Mg$_{5}$Ge (10$\bar{1}$0) (R32, #155), d$_{slab}$ = 4.7 Å / DFT (PBE) / average nearest-neighbour interatomic distance 2.927 Å / film thickness (nucleus to nucleus) 3.632 Å / closest atom–atom distance 2.863 Å
InAlN2 (P3m1), (11-20) surface, 5.0 Å film / DFT (PBEsol) / average nearest-neighbour interatomic distance 1.934 Å / film thickness (nucleus to nucleus) 3.762 Å / closest atom–atom distance 1.793 Å
Zn3PbSi2Cl18, sheet / r2SCAN meta-GGA / average nearest-neighbour interatomic distance 2.324 Å / vertical distance between the top and bottom atoms 2.934 Å / a 10.63 Å / average distance between Pb and its 6 nearest neighbours 2.549 Å / average distance between Si and its 6 nearest neighbours 2.225 Å
NaPd$_{3}$ (1 0 0) (I4/mmm, #139), d$_{slab}$ = 7.9 Å / DFT (PBEsol) / average nearest-neighbour interatomic distance 2.705 Å / film thickness (nucleus to nucleus) 7.030 Å / closest atom–atom distance 2.648 Å